Simulation summary

Within ωB97X-D3(BJ), gaseous AlF3 is found to have a molecular dipole moment of 0.00 D.